First-principles data

Compound; Symmetry; Case; Method; Calculated band gap [eV]
BaZnSi; P63/mmc; -; DFT-r2SCAN; 0.0
Hf2BiNaO6; R3; +2% uniaxial strain along [11-20]; DFT-HSE06; 4.5